Computed values

According to MS-PBEl, a (010) slab of AgHg₂InS₄ (Cm) (4.1 Å slab) has an electron affinity of 3.73 eV.
According to GGA-PBEsol, CaCu₃Si₄O₁₂ (Im3̄) (remark: doubtful) has an electron effective mass of 6.86 electron masses.